PET-OMat-S (machine-learned potential) run on HgZn2In (F-43m) finished: formation energy = 0.1 eV per atom
RPBE run on cubic rubidium hexafluorosilicate (Fm-3m) finished: volume = 20 Å³ per atom